Computed values

Calculations on a nanosheet of GeTe (P3m1, #156) (1L) with MS0 yield an electron affinity of 3.52 eV. Experimentally, GeTe (R3m) has an electron affinity of 4.2 eV (2e+20 carriers per cm³, from Al-Al2O3-GeTe junction, tunnelling).

Calculations on the (10-10) Al5ScN6 surface (P31m, #157) (14.3-Å-thick slab) with DFT (LDA) yield an electron affinity of 3.01 eV.

Calculations on the (100) PtCs2H4 surface (P42/mnm, #136) (12.2-Å-thick slab) with HSE12s yield an electron affinity of 0.98 eV.

Calculations on the (010) BaSrCdPBi surface (Cmc21, #36) (17.0-Å-thick slab) with HISS yield an electron affinity of 2.00 eV.

Calculations on the (11-20) Sn4MgTe5 surface (R-3m, #166) (6.6-Å-thick slab) with DFT (r2SCAN) yield an electron affinity of 4.53 eV.

With DFT-PBEsol, we obtain for the (11-20) surface of Cd3ZnS3Te (P3m1) (4.1 Å film) an electron affinity of 3.51 eV.

With hybrid DFT (HSE06), we obtain for the (11-20) surface of BaMoF6 (R-3m) (7.5 Å film) an electron affinity of 4.38 eV.

Calculations on a (11-20) thin film of Sn2MgAs2 (around 8 Å in thickness, indices relative to the ordered structure's axes) with DFT (r2SCAN) yield an electron affinity of 4.52 eV.

Calculations on the (101) ZrRb2Cl4Br2 surface (I4/m, #87) (6.0-Å-thick slab) with GAM yield an electron affinity of 3.40 eV.

With hybrid DFT (HSE06), we obtain for the (11-20) SnCa2Te3 surface (P-3m1, #164) (6.7-Å-thick slab) an electron affinity of 3.55 eV.

Calculations on the (001) BiAsS3 surface (Pnma, #62) (6.5-Å-thick slab) with DFT-PBEsol yield an electron affinity of 4.61 eV.

With r2SCAN+SOC, we obtain for the (110) surface of Cs2TlMnCl6 (Fm-3m) (7.5 Å film) an electron affinity of 5.61 eV.